DFT results

Zn23Eu6Sb (#225) was studied in PBE+U, where its largest single-site spin moment (m_max) equals 6.720 Bohr magnetons.

Within PET-OMat-S (machine-learned potential), Ti2Mo2Si3Ge (#6) is found to have a bulk modulus B0 of 151 GPa.

Within PET-OMat-S (machine-learned potential), ordered Sn0.2Si0.8C (#156) is found to have a Voigt–Reuss–Hill shear modulus of 150.3 GPa, an isotropic Young's modulus in the Voigt–Reuss–Hill (VRH) scheme of 352.3 GPa, a C11 of 388.1 GPa, a C12 of 81.50 GPa, a C13 of 51.34 GPa and a C33 of 468.4 GPa.

ordered Mg0.6Zn0.4O (#12) (-0.8% (001) biaxial strain) was studied in PBE, where its cell parameter a equals 9.974 Å, its b-axis length equals 3.007 Å, its cell parameter along the c axis equals 7.425 Å, its mass per unit volume equals 4.838 g/cm³, its nearest-neighbor distance averaged over all atoms equals 2.121 Å and its shortest Mg–neighbor distance in the first coordination shell equals 2.110 Å.